Computed values

[ωB97M-V//r2SCAN+rVV10] GaF3(01-12) with one added GaF3 unit, reaction Ga(HCOO)* + 2 F* → GaF2(HCOO)(g) at the added Ga atom (originally bonded to 6 F), 2.01 nm² cell (remark: not checked against measurements; a state may be metastable): desorption energy of the etch product = 3.04 eV
[r2SCAN+rVV10] surface-fluorinated monoclinic ZrO2(-111) (F coverage: 18.0 atoms/nm²), reaction Zr(SCH3)* + 3 F* → Zr vacancy + ZrF3(SCH3)(g) at a top Zr atom (originally bonded to 6 F; already out on the surface, 6.4 Å from its lattice site), reconstructed surface, 1.33 nm² cell (remark: not checked against measurements; the surface has many rebuilt forms, and lower ones may exist; the surface is metastable, as it has a lower form): desorption energy of the etch product = 2.72 eV
[r2SCAN+rVV10] (10-14) facet of MnCl2, reaction Mn(CNCH3)* + 2 Cl* → Mn vacancy + MnCl2(CNCH3)(g) at a top Mn atom (originally bonded to 5 Cl), in-plane supercell area: 1.58 nm2 (remark: not checked against measurements): desorption energy of the etch product = 2.75 eV
[HSE06-D3(BJ)//r2SCAN+rVV10] (01-12) surface of α-AlF3 at its hexacoordinate site, reaction Al(C2H5)3* → Al vacancy + Al(C2H5)3(g) at a top Al atom (originally bonded to 6 F), in-plane supercell area: 1.92 nm2 (remark: not checked against measurements; a state may be metastable): desorption energy of the etch product = 2.78 eV